DFT results

With r²SCAN, we obtain for a Zn atom (bonded to 3 O; to 4 O without the defect; 3.00 Å from the defect) at an O vacancy (charge +2; the missing O was bonded to 2 Ga and 1 Zn; nearest metals Ga at 2.5 Å, Ga at 2.9 Å, Zn at 3.0 Å, Ga at 3.6 Å and In at 3.8 Å) in low-density non-crystalline InGaZnO4 (mass density 4.75 g/cm³) (remark: such values missed their lab check; a learned potential made the glass) an electric quadrupole interaction constant C_Q(⁶⁷Zn) of 48.9 MHz and an electric field gradient asymmetry parameter of 0.48.
With LAK on r2SCAN geometries, we obtain for a Zn atom (bonded to 4 O; 3.26 Å from the defect) at interstitial H (charge -1; as H on metal; nearest metals Zn at 1.7 Å, Zn at 1.7 Å, Zn at 2.9 Å, In at 2.9 Å and Zn at 3.1 Å) in amorphous In-Zn oxide (In:Zn = 1:3) (remark: such values missed their lab check; a learned potential made the glass; usually not the lowest form at this charge) an electric quadrupole interaction constant C_Q(⁶⁷Zn) of -13.4 MHz.
Calculations on a Zn atom (neighbours O at 1.93, 1.98, 2.00 and 2.02 Å; nearest metal In at 2.99 Å; 2.81 Å from the defect) at interstitial H (charge +1; as a hydroxyl; nearest metals Zn at 2.6 Å, In at 2.6 Å, In at 2.8 Å, Zn at 2.8 Å and Ga at 3.0 Å) in amorphous In-Ga-Zn oxide (In:Ga:Zn = 1:1:2) with r²SCAN (remark: such values missed their lab check; a learned potential made the glass) yield an electric quadrupole interaction constant C_Q(⁶⁷Zn) of 27.3 MHz and an electric field gradient asymmetry parameter of 0.30.
With HSE06 on r2SCAN geometries, we obtain for a Zn atom (bonded to 5 O; 3.90 Å from the defect) at interstitial H (charge -1; as H on metal; nearest metals Zn at 1.7 Å, Zn at 1.8 Å, In at 2.4 Å, In at 3.2 Å and Ga at 3.2 Å) in amorphous In-Ga-Zn-O (In:Ga:Zn = 4:2:3) (remark: such values missed their lab check; a learned potential made the glass; usually not the lowest form at this charge; includes a lasting rearrangement of the glass) an electric quadrupole interaction constant C_Q(⁶⁷Zn) of 35.9 MHz.
Calculations on a Zn atom (with a share of the trapped electrons; neighbours O at 1.90, 2.00 and 2.01 Å; nearest metal In at 2.60 Å; 2.64 Å from the defect) at interstitial H (charge -1; as a hydroxyl; nearest metals Zn at 2.4 Å, Ga at 2.4 Å, Zn at 2.6 Å, Ga at 2.9 Å and Zn at 3.2 Å) in amorphous In-Ga-Zn-O (In:Ga:Zn = 1:3:6) with LAK on r2SCAN geometries (remark: such values missed their lab check; a learned potential made the glass; it may ionize in a larger cell; metals trap two of the electrons, and in HSE06 such forms are almost never as stable as charge +1) yield an electric quadrupole interaction constant C_Q(⁶⁷Zn) of -15.3 MHz and an electric field gradient asymmetry parameter of 0.41.
With r²SCAN, we obtain for a Zn atom (neighbours O at 1.90, 2.02, 2.07 and 2.11 Å; nearest metal In at 3.07 Å; 3.83 Å from the defect) at interstitial H (charge +1; as a hydroxyl; nearest metals Ga at 2.2 Å, Ga at 2.5 Å, Ga at 2.7 Å, In at 2.8 Å and Ga at 3.3 Å) in amorphous In-Ga-Zn-O (In:Ga:Zn = 2:2:1) (remark: such values missed their lab check; a learned potential made the glass) an electric quadrupole interaction constant C_Q(⁶⁷Zn) of 34.4 MHz and an electric field gradient asymmetry parameter of 0.48.
Calculations on a Zn atom (bonded to 4 O at 1.87 to 2.17 Å) in amorphous In-Ga-Zn-O (In:Ga:Zn = 1:3:2) (sample 3, generated by quenching, no defect introduced) with LAK on r2SCAN geometries (remark: such values missed their lab check; a learned potential made the glass) yield an electric quadrupole interaction constant C_Q(⁶⁷Zn) of 28.7 MHz.